Calculated properties

CoIrGa2 (Fm-3m) | r²SCAN | enthalpy of formation: -0.34 eV atom⁻¹